DFT results

Q: What does DFT-PBEsol give for RbCsH₄P₂O₈ [Pm] (remark: doubtful)?
A: The harmonic mean of the directional hole effective masses is 5.001 m_0.

Task: estimate the rigid-ion Morse (force field) result for the (010) surface of Al2GeSiO7 [Cm] (3.9 Å film).
Answer: surface energy per unit area 2.70 J/m2

Q: What does DFT-PBEsol give for a neutral V(Al) center (site 3 of 3) in Al₃Ga₄Sb₇ [Cm] (42-atom cell, from the pure elements) (remark: doubtful)?
A: The defect formation enthalpy ΔH_f is 2.16 eV.

Q: What does PBE+D3(BJ) give for a neutral S(Hf) center in SnHfSSe₃ [P3m1] (24-atom cell)?
A: The calculated widest band gap in the vicinity of the Fermi level is 0.547 eV and the calculated ε(lowest unoccupied) − ε(highest occupied) is 0.547 eV.

Q: What does DFT (LDA) give for Bi₃SbO₄Br₄ [I4mm]?
A: The harmonic mean of the directional hole effective masses is 2.857 m_0 and the mixing energy relative to BiOBr and SbOBr in the P4/nmm structure is -4.066 meV/atom.

Task: estimate the DFT-PBEsol result for a neutral Liᵢ center in Al₄SbPAs₂ [Pm] (32-atom cell, from the pure elements).
Answer: defect formation enthalpy ΔH_f 0.13 eV

Task: estimate the DFT-PBE result for a (010) slab of SnGeO₄ [P2₁/c] (7.0 Å film).
Answer: surface energy per unit area 0.89 J/m2

Q: What does rev-vdW-DF2 give for a neutral Cuᵢ center in Si₃CGe₂ [P3m1] (36-atom cell, from the pure elements) (remark: doubtful: it includes the strain energy of another functional's geometry)?
A: The defect formation enthalpy ΔH_f is -0.79 eV.

Q: What does DFT-PBEsol give for a neutral V(S) center in Ag₃AsS₃ (silver thioarsenite) [R3c] (28-atom cell, from the pure elements)?
A: The defect formation enthalpy ΔH_f is 1.42 eV.

Q: What does r2SCAN+D3(BJ) give for a sheet of Ga₆TeSe₅ [Cm] (1 layer)?
A: The mean nearest-neighbour (NN) spacing is 2.459 Å, the vertical distance between the top and bottom atoms is 4.976 Å, the lattice constant a is 3.815 Å and the b-axis lattice constant is 19.73 Å.

Q: What does DFT-PBE give for the (100) surface of Pd2GeSi [Pmma] (7.3 Å film)?
A: The surface energy per unit area is 0.69 J/m2.

Q: What does PBE+D3(BJ) give for a sheet of GaIn₃Se₄ [Cm] (2 layers) (remark: doubtful)?
A: The electron affinity (EA) is 4.67 eV.

Task: estimate the vdW-DF-C09 result for a sheet of Bi₂Sb₂Se₃Te₃ [Cm] (1 layer) (remark: doubtful).
Answer: IP 5.81 eV

Q: What does DFT-PBEsol give for Mg₂GeSiN₄ [Pc]?
A: The compression modulus is 168 GPa.

Task: estimate the DFT-PBE result for a (100) slab of ZrLuSb [I4/mmm] (6.4 Å film).
Answer: vacuum work function 3.56 eV

Q: What does SevenNet-0+D3(BJ) (machine-learned potential) give for a sheet of WCu₂P₂Cl₂ [Fmm2] (4 layers)?
A: The cleavage energy E_cl is 0.46 J/m2.

Q: What does DFT-PBEsol give for a (010) slab of AlMo₃ [Immm] (6.6 Å film)?
A: The vacuum work function is 4.87 eV.

Q: What does PBE+D3(BJ) give for Pb₂TiS₆ [P3̄m1]?
A: The lattice constant a is 3.682 Å and the c-axis length is 16.83 Å.

Task: estimate the DFT-PBEsol result for a (112̄0) slab of SnGe₃ [R3m] (4.2 Å film, hydrogen-capped).
Answer: IP 4.90 eV

Q: What does HSE06@PBE give for a sheet of SnGeS2Se2 [C2/m] (2 layers)?
A: The calculated lowest direct bandgap is 0.984 eV.

Task: estimate the DFT-PBEsol result for a (010) slab of Si₂GeN₄ [P2₁/m] (5.9 Å film).
Answer: IP 6.23 eV

Task: estimate the DFT-r2SCAN result for In₅P₄As [Cm].
Answer: lattice constant a 13.94 Å, b-axis lattice constant 4.205 Å and c-axis length 10.30 Å

Q: What does DFT-r2SCAN give for a Se(Cl) center (site 3 of 3) in AgNa₄Cl₅ [C2/m] (1 in 15)?
A: The total spin moment per cell is 0.999 μB and the maximum atom-resolved spin moment is 0.249 μB.

Task: estimate the LAK result for a Mg(Sb) center (site 2 of 3) in a sheet of BiSb₃S₃Te₃ (1 in 6) (remark: doubtful: it includes the strain energy of another functional's geometry).
Answer: energy of substitution -1.71 eV

Q: What does r2SCAN+rVV10 give for IrTiSi₂ [Pmc2₁]?
A: The calculated bandgap is 0.00 eV.

Task: estimate the DFT-r2SCAN result for TiHfPb₂O₆ [P4mm] (remark: doubtful).
Answer: c-axis length 4.209 Å

Task: estimate the PBE+rVV10L result for a (100) slab of TiHfN [Pmn2₁] (4.7 Å film).
Answer: vacuum work function 3.58 eV

Task: estimate the rSCAN result for an As(Te) center in B₂CTe [R3m] (25% As).
Answer: N(E) within ~0.4 eV of E_F 0.162 states/eV per atom

Q: What does DFT (LDA) give for a neutral Pᵢ center in GaP (gallium phosphide) [R3̄m] (28-atom cell) (remark: doubtful)?
A: The total spin moment per cell is 0.257 μB and the maximum atom-resolved spin moment is 0.031 μB.

Task: estimate the r2SCAN+rVV10 result for a (112̄0) slab of HCdOCl [P6₃mc] (5.5 Å film).
Answer: electron affinity (EA) 4.17 eV

Q: What does DFT-PBEsol give for MnSi₂ (manganese disilicide) [I4/mcm]?
A: The N(E) within ~0.4 eV of E_F is 0.664 states/eV per atom.

Q: What does PET-OMat-S+D3(BJ) (machine-learned potential) give for a sheet of MoWSSe₃ [Pmn2₁] (1 layer)?
A: The cleavage energy E_cl is 0.54 J/m2.